cubic Ni [No. 225], Br interstitial (Br_i), FM host, most favourable site, Br delivered from HBr with H2 given off by PBEsol on rescaled RPBE geometries (remark: not checked against measurements; the small cell strains the interstitial, raising its energy) → E_sol (no ZPE) 6.63 eV, heat of solution with the ZPE correction calculated in RPBE 6.65 eV
orthorhombic MoN [No. 62], O at a vacancy trap on the N sublattice, O adjacent to 6 Mo and 3 N, including the cost of creating the N vacancy, relative to gas-phase O2 and pure nitrogen by r2SCAN+rVV10 on rescaled r2SCAN geometries (remark: not checked against measurements; the defect's cell may have distorted, which slightly raises its energy) → E_sol (no ZPE) -1.38 eV, zero-point-corrected dissolution energy (zero-point term from r²SCAN) -1.36 eV
ScAl [Pm-3m, no. 221], Bi atom occupying an Al lattice site, chemical-potential range limited by precipitation of the pure elements or by vacancies forming spontaneously, without other compounds as competing phases by RPBE on r2SCAN geometries (remark: not checked against measurements) → dissolution energy of Bi from bulk Bi (Sc-rich) 0.22 eV, dissolution energy of Bi from bulk Bi (Al-rich) 1.09 eV
single Sc atom inserted into an amorphous SiN:H network with 20 at.% H, charge state q = +1, electron chemical potential at midgap, average over the cells' most stable sites by HSE06 on r2SCAN geometries (remark: not checked against measurements; the glass is a bond-switching model; the guest binds to a flaw of the glass in some cells) → E_sol (ref. free Sc atom) -5.44 eV
cubic Mo3Al [No. 223], Si incorporated on the Mo sublattice (Si_Mo) by PBEsol on r2SCAN geometries (remark: not checked against measurements) → solution energy of Si relative to bulk Si and bulk Mo 0.88 eV
orthorhombic IrSi [No. 62], Sb incorporated on the Si sublattice (Sb_Si) by optB86b-vdW on r2SCAN geometries (remark: not checked against measurements) → solution energy of Sb relative to bulk Sb and bulk Si 1.38 eV
hexagonal ZrB2 [No. 191], Re interstitial (Re_i) by r2SCAN (remark: not checked against measurements; may not be converged with the cell's size; it pushes an atom of B off its site) → heat of solution of Re from bulk rhenium 10.88 eV
MoC [P-6m2], Sn on C's site by optB86b-vdW on r2SCAN geometries (remark: not checked against measurements) → Sn impurity formation energy, referenced to bulk Sn and diamond 8.17 eV